According to TASK, a Si vacancy near the interface of SiO2 on Si0.75Ge0.25(110) strained to Si (2.9 Å into the Si0.75Ge0.25 from interface 1) (remark: one site in one model; shallow levels aren't counted; includes a wider rearrangement of the stack; its rebonding leaves an atom further out short of a bond) has an equilibrium charge state with EF = E_VBM of Si0.75Ge0.25 of 0.00 e and a stable charge state for the Fermi level at the Si0.75Ge0.25 conduction band minimum of -2 e.